Simulation summary

WMoSe3Te (P3m1), [1-100] axis strained uniaxially by -0.75% by PBE+D3(BJ) → lattice constant a 3.316 Å, lattice constant c 12.99 Å, density 8.607 g/cm³, mean distance to the nearest neighbour 2.562 Å, shortest distance from W to its first shell of neighbours 2.532 Å, longest distance from W to its first shell of neighbours 2.712 Å